[HSE06] Ba1 Si2 (space group #212), Ge dopant on a Si site (Ge_Si), 1 out of 32: substitution energy E_sub = -0.17 eV
[HSE06] Ga4 Ir1 Ru2 Sr1 (space group #166), Pt dopant on an Ir site (Pt_Ir), 1 out of 4: substitution energy E_sub = -0.50 eV
[HSE06] Mg2 O4 Si1 (space group #227), Pb dopant on a Mg site (Pb_Mg), 1 out of 8: substitution energy E_sub = 7.24 eV
[rVV10] Se6 Sn1 Ta1 Ti1 (space group #156), As dopant on a Se site (As_Se) (site 6 of 6), 1 out of 24 (remark: doubtful): substitution energy E_sub = 0.98 eV
[r2SCAN] N2 P1 Zr4 (space group #63), C dopant on a N site (C_N), 1 out of 8: substitution energy E_sub = 1.45 eV
[PBEsol] Al3 Pd1 Rh2 (space group #123), Au dopant on a Pd site (Au_Pd), 1 out of 4: substitution energy E_sub = 1.09 eV
[PBEsol] Al4 As1 N2 P1 (space group #156), Si dopant on an As site (Si_As), 1 out of 4: substitution energy E_sub = 1.08 eV
[LDA] Ge6 Mo2 Ti1 (space group #21), As dopant on a Ge site (As_Ge) (next to 5 Ge, 2 Mo and 3 Ti), 1 out of 24 (remark: doubtful: it includes the strain energy of another functional's geometry): substitution energy E_sub = 0.07 eV
[SevenNet-0 (machine-learned potential)] rhombohedral Bi2Se3 (space group #166), Sb dopant on a Se site (Sb_Se) (3-fold site), 1 out of 21 (remark: doubtful: it includes the strain energy of another functional's geometry): substitution energy E_sub = 1.04 eV
[LDA] In1 Se3 Y1 (space group #156), Te dopant on a Se site (Te_Se) (next to 1 In), 1 out of 27 (remark: doubtful: it includes the strain energy of another functional's geometry): substitution energy E_sub = 0.76 eV
[r2SCAN] Nb1 O8 Ti1 W1 (space group #38), Ta dopant on a Nb site (Ta_Nb), 1 out of 4 (remark: doubtful: two programs disagree under PBEsol): substitution energy E_sub = -0.75 eV
[rev-vdW-DF2] Ga2 O1 Ti3 (space group #213), Al dopant on a Ga site (Al_Ga), 1 out of 8 (remark: doubtful: it includes the strain energy of another functional's geometry): substitution energy E_sub = 0.04 eV
[r2SCAN] RhIn2 (space group P4/mmm), Co substituting for Rh, 1 in 8: substitution energy E_sub = 1.44 eV
[PET-OMat-S (machine-learned potential)] Bi4 Ca1 Ti3 (space group #69), vanadium dopant on a Ti site (site 2 of 2), 1 out of 12: substitution energy E_sub = 0.96 eV
[PET-OMat-S (machine-learned potential)] Pb2 Se3 Tl2 (space group #2), Sb dopant on a Pb site (Sb_Pb), 1 out of 8: substitution energy E_sub = 0.81 eV
[MS-B86bl] Te1 V3 (space group #223), Se dopant on a Te site (Se_Te), 1 out of 8 (remark: doubtful: it includes the strain energy of another functional's geometry): substitution energy E_sub = 0.05 eV
[PET-OMat-S (machine-learned potential)] Al7 As3 P4 (space group #146), S dopant on a P site (S_P) (site 2 of 2), 1 out of 12: substitution energy E_sub = -0.30 eV
[vdW-DF2] Au2 Nb1 (space group #139), Hf dopant on a Nb site (Hf_Nb), 1 out of 9 (remark: doubtful: it includes the strain energy of another functional's geometry): substitution energy E_sub = -1.16 eV
[vdW-DF3-opt2] Hf5Si3 (space group P-31m), La substituting for Hf (15-fold site), 1 in 30 (remark: doubtful: it includes the strain energy of another functional's geometry): substitution energy E_sub = 1.30 eV
[r2SCAN] Ge2 Se8 Si1 Sn1 (space group #3), Ga dopant on a Ge site (Ga_Ge) (site 2 of 2), 1 out of 8: substitution energy E_sub = 0.13 eV
[PBEsol] Hg5ZnS6 (space group P3m1), Ag substituting for Hg (site 2 of 5), 1 in 20: substitution energy E_sub = 0.71 eV
[PBEsol] Ag1 Co9 Cu2 (space group #12), Au dopant on a Cu site (Au_Cu), 1 out of 8: substitution energy E_sub = 0.23 eV
[HSE06] LiNbO3-type ZnTiO3, Ni dopant on a Ti site (Ni_Ti), 1 out of 8: substitution energy E_sub = 8.43 eV
[GAM] Bi2 I1 O4 Yb1 (space group #123), N dopant on an O site (N_O), 1 out of 16 (remark: doubtful: it includes the strain energy of another functional's geometry): substitution energy E_sub = 4.94 eV